Computed values

Compound & System & Theory & Remark & Result \\
\hline
4-formula-unit SrTiO$_{3}$ perovskite supercell with 1 Hf substituted for Ti & coherently strained (111) film, biaxial ε$_{∥}$ = -2%, P1 symmetry & r2SCAN+rVV10 & not checked against measurements; for one orientation of the dopants & strain energy relative to the stress-free cell 53.8 meV per formula unit; mean in-plane stress (positive if tensile) -7.2 GPa \\
α-cristobalite SiO$_{2}$ (101) with silanol number α$_{OH}$ = 4.9 nm⁻² (single silanols) & O atom (in Cl3H3HfO4Ta; bonded to H and Ta; donating an H bond to O) of the adsorbed product of the step Ta-O-H* + HfCl4 → Ta-O-HfCl3* + HCl (earlier: TaCl5 binds at O-H and loses Cl as HCl, then H2O replaces the grafted group's Cl with OH, releasing HCl (four times)), at a coverage of 0.61/nm² & HSE06 ΔSCF on r2SCAN+rVV10 geometries & its lab check passed, but had no case like this; the product may have lower forms & core-level O 1s binding energy (from the vacuum level of the adsorbate-free surface, calibrated to one measured line) 537.51 eV; core-level O 1s binding-energy shift (relative to the substrate's own line) -0.44 eV \\
bare β-Si3N4(0001) & surface N atom (bonded to 2 Si, and to Al of the adsorbate; 0.4 Å below the adsorbate-free surface's top heavy atom; one of 3 alike) beside reacted AlMe3 (split into Al (on N) and 3 × CH3 (on Si)), coverage 0.67 per nm² & r2SCAN ΔSCF on r2SCAN+rVV10 geometries & its lab check passed, but had no case like this; the surface is metastable, as it has a lower form; other products may be lower & core-level N 1s binding energy (from the vacuum level of the adsorbate-free surface, calibrated to one measured line) 402.52 eV; core-level N 1s binding-energy shift (relative to the substrate's own line) -0.12 eV; initial-state part of the N 1s shift (relative to the substrate's own line) -0.06 eV; final-state (screening) part of the N 1s shift (relative to the substrate's own line) -0.06 eV \\
antipolar o-HfO$_{2}$ (Pbca) with 6.25% anion-site N doping compensated by V_O on 3.12% of O sites & Hf$_{32}$O$_{58}$N$_{4}$ supercell, zero stress & r2SCAN+rVV10 & not checked against measurements & energy relative to the polar Pca21 phase -3.1 meV per formula unit \\